Calculated properties

As measured, TiO (phase not stated) has a formation enthalpy of -519.7 kJ/mol, or -2.693 eV/atom (298 K). At the DFT (PBEsol) level, ε-titanium monoxide shows a heat of formation of -2.74 eV/atom.